We ran ωB97M-V/C-PCM//B3LYP-D4 on the aqueous cleavage of the Si-O bond of SiF3-OPO(OH)2 (a cluster model of phosphosilicate glass) by water (helped by H3PO4) (associative pathway, 3 additional explicit waters, etchant concentration 1 mol/L) (remark: this method missed its lab check; the change with temperature is unreliable) and found that its log10 of the pseudo-first-order Eyring rate constant per bond in s⁻¹ at 80 °C and 1 mol/L etchant is 8.4 and its log10 of the pseudo-first-order Eyring rate constant per bond in s⁻¹ at 160 °C and 1 mol/L etchant is 7.0.
We ran ωB97M-V/C-PCM//B3LYP-D4 on the aqueous cleavage of the Si-Si bond of Si(AsH2)(SiH3)(OH)-SiH3 (a cluster model of silicon with arsenic) by F⁻ (associative pathway, 3 additional explicit waters, etchant concentration 1 mol/L) (remark: this method missed its lab check; the change with temperature is unreliable) and found that its log10 of the pseudo-first-order Eyring rate constant per bond in s⁻¹ at 80 °C and 1 mol/L etchant is 2.8.
When H3PO4-induced Sn–O bond scission in Sn(OH)3-OSi(OH)3 (a cluster representing tin silicate) in water (3 additional explicit water molecules, 1 M etchant, pathway in which the metal first binds the incoming group) is calculated with ωB97M-V/C-PCM//B3LYP-D4 (remark: this method missed its lab check; the change with temperature is unreliable; the vibrations don't confirm a saddle; the metal has fewer neighbors than in many solids, so may react far more easily than its film; the metal may hold too few waters; ωB97M-V's barriers on metals are below measured ones; forms with a further bridge, which can be much lower, were left out), the log10 of the pseudo-first-order Eyring rate constant per bond in s⁻¹ at 80 °C and 1 mol/L etchant is 6.8 and the log10 of the pseudo-first-order Eyring rate constant per bond in s⁻¹ at 160 °C and 1 mol/L etchant is 8.0.
We ran r²SCAN-D4/SMD//B3LYP-D4 on the aqueous cleavage of the Ge-H bond of GeH(GeH3)2-H (a cluster model of germanium) by water (helped by ethylenediamine) (associative pathway, 3 additional explicit waters, etchant concentration 1 mol/L) (remark: this method missed its lab check; the change with temperature is unreliable; rough, as its top isn't a saddle; ωB97M-V's barriers for Ge and SiGe are far above those from measured etch rates) and found that its log10 of the pseudo-first-order Eyring rate constant per bond in s⁻¹ at 80 °C and 1 mol/L etchant is -10.0.
We ran ωB97M-V/C-PCM//B3LYP-D4 on the Si-N cleavage reaction in the SiN_x wet etch by aqueous HF (model cluster SiF3-NHSi(OH)3) (associative pathway, 3 additional explicit waters, etchant concentration 1 mol/L) (remark: this method missed its lab check; the change with temperature is unreliable; ωB97M-V's Si-N barriers are far below those from measured etch rates) and found that its log10 of the pseudo-first-order Eyring rate constant per bond in s⁻¹ at 80 °C and 1 mol/L etchant is 6.1.
We ran PBE0-D3(BJ)/SMD//B3LYP-D4 on the reaction of H2O2 with In(OH)2(H2O)–OIn(OH)2(H2O) (model compound for In2O3) in water that cleaves the In–O linkage but not the reagent's O–O bond (3 additional explicit water molecules, 1 M etchant, pathway in which the metal first binds the incoming group) (remark: this method missed its lab check; the change with temperature is unreliable; the metal has fewer neighbors than in many solids, so may react far more easily than its film; the metal may hold too few waters; ωB97M-V's barriers on metals are below measured ones; forms with a further bridge, which can be much lower, were left out) and found that its log10 of the pseudo-first-order Eyring rate constant per bond in s⁻¹ at 80 °C and 1 mol/L etchant is 7.3.
We ran PBE0-D3(BJ)/SMD//B3LYP-D4 on the reaction in which the F⁻ anion in water splits the Si–N bond of SiH-NH at one vertex of a Si4(NH)6 cage mimicking silicon nitride (all other vertices bearing H) (associative pathway, 3 additional explicit waters, etchant concentration 1 mol/L) (remark: this method missed its lab check; the change with temperature is unreliable; ωB97M-V's Si-N barriers are far below those from measured etch rates) and found that its log10 of the pseudo-first-order Eyring rate constant per bond in s⁻¹ at 80 °C and 1 mol/L etchant is 3.5.
When the aqueous cleavage of the Sn-O bond of Sn(CH3)(OH)2-OSn(OH)2CH3 (a cluster model of a tin-oxo resist) by H2O2 (keeping its O-O bond) (3 further explicit waters, etchant at 1 mol/L, a path on which the metal first binds the new group) is calculated with r²SCAN-D4/SMD//B3LYP-D4 (remark: this method missed its lab check; the change with temperature is unreliable; the metal has fewer neighbors than in many solids, so may react far more easily than its film; the metal may hold too few waters; ωB97M-V's barriers on metals are below measured ones; forms with a further bridge, which can be much lower, were left out), the log10 of the pseudo-first-order Eyring rate constant per bond in s⁻¹ at 80 °C and 1 mol/L etchant is 8.9.
When the attack of an F⁻ ion on GeH(GeH3)2–H (a cluster mimicking germanium) with Ge–H bond cleavage under aqueous conditions (no further explicit waters, etchant at 1 mol/L, direct path with no adduct) is calculated with DLPNO-CCSD(T)/CBS//B3LYP-D4 plus ωB97M-V/SMD solvation (remark: this method missed its lab check; the change with temperature is unreliable; rough, as its top isn't a saddle; with so few waters the separated reactants lie too high, so the etchant seems too reactive; ωB97M-V's barriers for Ge and SiGe are far above those from measured etch rates), the log10 of the pseudo-first-order Eyring rate constant per bond in s⁻¹ at 80 °C and 1 mol/L etchant is -5.8.
When the aqueous cleavage of the Si-Si bond of Si(OH)-Si at a corner of a ten-atom cage cut from silicon and capped with H, as on a (111) face (a cluster model of silicon) by F⁻ (associative pathway, 3 additional explicit waters, etchant concentration 1 mol/L) is calculated with r²SCAN-D4/SMD//B3LYP-D4 (remark: this method missed its lab check; the change with temperature is unreliable), the log10 of the pseudo-first-order Eyring rate constant per bond in s⁻¹ at 80 °C and 1 mol/L etchant is 2.6.
When the silicon wet-etch step in which aqueous HF breaks the Si-O bond of the model cluster SiH(SiH3)2-OH (associative pathway, 3 additional explicit waters, etchant concentration 1 mol/L) is calculated with PBE0-D3(BJ)/SMD//B3LYP-D4 (remark: this method missed its lab check; the change with temperature is unreliable), the log10 of the pseudo-first-order Eyring rate constant per bond in s⁻¹ at 80 °C and 1 mol/L etchant is 2.6.
We ran LC-ωPBE-D3(BJ)/SMD//B3LYP-D4 on Ge–O bond cleavage in Ge(OGeH3)(OH)2-OGeH3 (a cluster model of GeO2) by F⁻ in aqueous solution (associative pathway, 3 additional explicit waters, etchant concentration 1 mol/L) (remark: this method missed its lab check; the change with temperature is unreliable) and found that its log10 of the pseudo-first-order Eyring rate constant per bond in s⁻¹ at 80 °C and 1 mol/L etchant is -0.5.